{"compound": "Ga2Te2S3", "space_group": "C2/m", "method": "HSE06+D3(BJ)", "remark": "doubtful: it includes the strain energy of another functional's geometry", "formation energy referenced to the C2/m phases of Ga₂Te₅ and Ga₂S₅ [meV/atom]": -4.669}